Ga3As2Sb (space group P3m1) was studied in PET-OMAD-S (machine-learned potential), where its formation energy from the elements equals -0.22 eV per atom.

Within GGA-PBE, RuS3Sr (space group Pm-3m) is found to have a formation energy from the elements of -0.65 eV per atom.

Pt3NiSiGe3 (space group Pm) was studied in GGA-PBEsol, where its formation energy from the elements equals -0.53 eV per atom.

Within MACE-MPA-0 (machine-learned potential), Cd2ZrHfO6 (space group P4/mmm) is found to have a formation energy from the elements of -2.33 eV per atom.

Within SevenNet-0 (machine-learned potential), Fe2Co2PtNi3 (space group Pmm2) is found to have a formation energy from the elements of -0.02 eV per atom.

GeO6TiZn2 (space group R3) was studied in GGA-PBEsol (remark: doubtful: it includes the strain energy of another functional's geometry), where its formation energy from the elements equals -2.02 eV per atom.

Within PET-OMAD-S (machine-learned potential), Ag3Zn3Sn2 (space group Pmm2) (remark: doubtful: it relaxed to a cell whose proportions differ from the given one's by over 8%) is found to have a formation energy from the elements of 0.02 eV per atom.

Within PET-OMAD-S+D3(BJ) (machine-learned potential), ordered In0.25Ga0.25Al0.5N (space group P-42m) is found to have a formation energy from the elements of -0.91 eV per atom.